Computed values

| formula | symmetry | case | functional | density of states N(E) averaged over approximately EF ± 0.2 eV [states/eV per atom] |
|---|---|---|---|---|
| Pt1 Si2 Ti1 | Pmn2₁, no. 31 | (100) facet, 4.0-Å-thick slab | GGA-PBEsol | 0.559 |
| Nb1 Pt2 | Immm, no. 71 | (001) facet, 8.5-Å-thick slab | GGA-PBE | 1.139 |